Calculations on a Be-for-Ti substitution in tetragonal lead titanium oxide (P4mm) with DFT (r2SCAN) yield a nearest-neighbour Be–O distance, charge state 0 of 1.55 Å, a Be displacement from the ideal lattice site, charge state 0 of 1.00 Å, a nearest-neighbour Be–O distance, charge state -2 of 1.55 Å and a Be displacement from the ideal lattice site, charge state -2 of 0.78 Å.
Calculations on a Be-for-Zr substitution in orthorhombic perovskite lead zirconium oxide (Pbam) with DD-RSH-CAM (remark: this charge state isn't settled) yield a nearest-neighbour Be–O distance, charge state 0 of 1.54 Å, a Be displacement from the ideal lattice site, charge state 0 of 1.10 Å, a nearest-neighbour Be–O distance, charge state -1 of 1.54 Å, a Be displacement from the ideal lattice site, charge state -1 of 1.08 Å, a nearest-neighbour Be–O distance, charge state -2 of 1.56 Å and a Be displacement from the ideal lattice site, charge state -2 of 1.05 Å.